Simulation summary

[PBEsol] GaTaO4 (space group P1): formation energy = -2.5 eV per atom
[r2SCAN] Ca4N2Se (space group Cmcm, orthorhombic): formation energy = -1.3 eV per atom
[rev-vdW-DF2] InGa2Se4 (space group Pm): formation energy = -0.5 eV per atom
[BLYP] La2YAu3O6 (space group C2/m, monoclinic) (remark: doubtful: it includes the strain energy of another functional's geometry): formation energy = -2.4 eV per atom